{"compound": "zircon-type ZrSiO₄", "system": "magnesium atom occupying a zirconium lattice site", "method": "r2SCAN", "nearest-neighbour Mg–O distance, charge state 0 [Å]": 2.01, "off-center distance of the Mg dopant, charge state 0 [Å]": 0.31, "nearest-neighbour Mg–O distance, charge state -1 [Å]": 2.01, "off-center distance of the Mg dopant, charge state -1 [Å]": 0.15}
{"compound": "HfZrO₄", "space_group": "P1̄, no. 2", "system": "magnesium atom occupying a zirconium lattice site, an ordered alloy", "method": "HSE06", "nearest-neighbour Mg–O distance, charge state +2 [Å]": 1.98, "off-center distance of the Mg dopant, charge state +2 [Å]": 0.37, "nearest-neighbour Mg–O distance, charge state +1 [Å]": 1.99, "off-center distance of the Mg dopant, charge state +1 [Å]": 0.34, "nearest-neighbour Mg–O distance, charge state 0 [Å]": 2.05, "off-center distance of the Mg dopant, charge state 0 [Å]": 0.24}
{"compound": "LiNbO3-type LiTaO₃", "system": "magnesium atom occupying a tantalum lattice site", "method": "HSE06", "remark": "this charge state isn't settled", "nearest-neighbour Mg–O distance, charge state +3 [Å]": 1.89, "off-center distance of the Mg dopant, charge state +3 [Å]": 0.45, "nearest-neighbour Mg–O distance, charge state +1 [Å]": 1.88, "off-center distance of the Mg dopant, charge state +1 [Å]": 0.55, "nearest-neighbour Mg–O distance, charge state 0 [Å]": 1.92, "off-center distance of the Mg dopant, charge state 0 [Å]": 0.45}
{"compound": "tetragonal perovskite PbTiO₃", "system": "magnesium atom occupying a titanium lattice site", "method": "HSE06", "remark": "this charge state isn't settled", "nearest-neighbour Mg–O distance, charge state 0 [Å]": 2.02, "off-center distance of the Mg dopant, charge state 0 [Å]": 0.12, "nearest-neighbour Mg–O distance, charge state -2 [Å]": 1.97, "off-center distance of the Mg dopant, charge state -2 [Å]": 0.10}
{"compound": "YAG (Y₃Al₅O₁₂)", "space_group": "Ia3̄d, no. 230", "system": "magnesium at an interstitial site", "method": "HSE06", "nearest-neighbour Mg–O distance, charge state +2 [Å]": 1.84, "nearest-neighbour Mg–O distance, charge state +1 [Å]": 1.84}
{"compound": "bixbyite In₂O₃", "system": "magnesium atom occupying an indium lattice site, on the 24d site with 6 O neighbours at a mean 2.19 Å", "method": "DD-RSH-CAM", "remark": "this charge state isn't settled", "nearest-neighbour Mg–O distance, charge state -1 [Å]": 2.10, "off-center distance of the Mg dopant, charge state -1 [Å]": 0.01}
{"compound": "ferroelectric LiNbO3", "space_group": "R3c", "system": "Mg on Li's site", "method": "DD-RSH-CAM", "nearest-neighbour Mg–O distance, charge state +1 [Å]": 2.05, "off-center distance of the Mg dopant, charge state +1 [Å]": 0.06, "nearest-neighbour Mg–O distance, charge state 0 [Å]": 2.05, "off-center distance of the Mg dopant, charge state 0 [Å]": 0.09}
{"compound": "ZnInGaO₄", "space_group": "R3m, no. 160", "system": "magnesium at an interstitial site", "method": "DD-RSH-CAM", "nearest-neighbour Mg–O distance, charge state +2 [Å]": 2.01}